GaCsSe2-mC16 by r²SCAN+rVV10 => change of the mean refractive index with pressure 59.30 10⁻³ per GPa, largest acousto-optic figure of merit for longitudinal sound 130.22 10⁻¹⁵ s³/kg, largest Brillouin figure n⁷p²/ρv 926.7 10⁻⁹ m² s/kg
CdAg2GeSe4 [No. 82] by HSE06 => computed band gap 1.2 eV
LuRa2SbO6 [No. 225] by r2SCAN => density 9.28 g/cm³, energy above competing phases -116 meV/atom, cohesive energy 5.56 eV/atom
Y5Sr2As5 [No. 139] by r²SCAN+rVV10 => formation energy -1.5 eV/atom
LiNaO [No. 129] by HSE06 => computed band gap 5.0 eV
NbNdO4 [No. 14] by r2SCAN => formation energy -3.4 eV/atom
Ag2BaGeSe4 [No. 23] by r²SCAN+rVV10 => density 5.84 g/cm³, energy above competing phases -22 meV/atom, cohesive energy 3.77 eV/atom; vs experimental value: density = 5.821 g/cm³ (orthorhombic, calculated from X-ray cell)
MoCrO6 [No. 5] by r²SCAN+rVV10 => volume 13 Å³/atom
HfGeTe4 [No. 36] by r²SCAN+rVV10 => hole mass in the lightest direction within the layers 0.29 mₑ, ratio of the heaviest to the lightest hole mass within the layers 3.0
PtB [P-3m1] by r2SCAN => density 14.73 g/cm³, cohesive energy 6.14 eV/atom, states at Fermi level 0.083 per eV per atom; vs experimental value: PtB (hexagonal, P63/mmc): density = 17.25 g/cm³ (theoretical density from lattice)
BiBa2Sb2 [No. 71] by r²SCAN, from the optical spectrum => plasma energy of the free electrons 3.67 eV
AlLiAs2O7 [No. 5] by HSE06 => computed band gap 5.6 eV